Computed values

[HSE06-D3//r2SCAN+rVV10] HBr adsorbed on hydroxylated monoclinic HfO2(-111), with 2.3 terminal OH, 2.3 bridging OH and 2.3 H2O per nm², coverage 0.76 per nm², intact (remark: not checked against measurements; at best metastable, as a reacted form is lower in r2SCAN+rVV10): adsorption energy (negative if bound) = -0.46 eV
[r2SCAN+rVV10] HfBr₄ on Mo(110) precovered with 0.5 ML O in threefold hollow sites, (2×1) cell, adsorbed without dissociation, 0.89/nm² (remark: partly dissociated, with a bond stretched by over 18%): deformation energy of the surface = 0.76 eV, deformation energy of the adsorbate = 2.87 eV, interaction energy of the deformed adsorbate and surface = -6.81 eV, nonlocal dispersion term of the adsorption energy = -0.94 eV, zero-point energy change on adsorption = 0.02 eV, highest harmonic wavenumber of the adsorbate = 254 cm-1